Computed values

When Au$_{2}$Ag$_{7}$ in P$\bar{3}$1m is calculated with HISS, the density of states within about 0.4 eV of the Fermi level is 0.208 states/eV per atom.
When CsHg$_{2}$TlSe$_{4}$ in I222 is calculated with LAK, the formation energy is -0.45 eV per atom.
We ran r2SCAN on Cu$_{2}$Ni$_{5}$ in C2/m and found that its net magnetic moment is 0.42 μB per atom.
When a neutral Cl vacancy in double perovskite Cs2NaSbCl6 in Fm-3m (40-atom cell) is calculated with HSE06, the computed widest gap near the Fermi level is 1.775 eV, the computed gap between filled and empty levels is 1.775 eV, the net spin moment of the cell is 1 μB and the largest spin moment on one atom is 0.401 μB.